First-principles data

| formula | case | theory | remark | reaction energy without zero-point or thermal corrections [eV] | Δ_rG at 200 °C, p_i = 1 bar for every gas [eV] | Δ_rG at 300 °C, p_i = 1 bar for every gas [eV] | Δ_rG at 400 °C, p_i = 1 bar for every gas [eV] |
|---|---|---|---|---|---|---|---|
| reaction Mo(acac)3(g) + 15/2 CH3CH(CH3)OH(g) → Mo(s) + 15/2 CH3C(CH3)O(g) + 2 CH3CHO(g) + 4 CO(g) + 7 CH4(g) | acac: acetylacetonate | optB88-vdW//rev-vdW-DF2 | this method missed its lab check, putting depositions too far uphill | 5.84 | -4.86 | -6.81 | -8.75 |
| reaction Ru(acac)3(g) + 2 AlH3(N(CH3)3)(g) → Ru(s) + 2 AlH2(acac)(g) + Hacac(g) + 2 N(CH3)3(g) + 1/2 H2(g) | Hacac: acetylacetone (enol), acac: acetylacetonate | optB88-vdW//rev-vdW-DF2 | this method missed its lab check, putting depositions too far uphill | -2.96 | -4.96 | -5.35 | -5.74 |
| the reaction IrH(CO)4(g) + 4 H2O(g) → Ir(s) + 4 CO2(g) + 9/2 H2(g) | - | r2SCAN+rVV10//rev-vdW-DF2 | this method missed its lab check, putting depositions too far uphill | -0.19 | -2.35 | -2.66 | -2.98 |
| reaction RhCp(CO)2(g) + 17/6 H2(g) → Rh(s) + 2/3 CpH(g) + 2 CO(g) + 5/3 CH4(g) | - | r2SCAN+rVV10//rev-vdW-DF2 | this method missed its lab check, putting depositions too far uphill | -0.79 | -1.00 | -1.11 | -1.21 |
| reaction 12/7 Ni2Si(s) + Ni(CH2CHCH2)Cp(g) → 1/7 Ni31Si12(s) + 11/2 C(s) + 5/2 CH4(g) | - | r2SCAN+rVV10//rev-vdW-DF2 | this method missed its lab check, putting depositions too far uphill | -4.67 | -5.41 | -5.55 | -5.68 |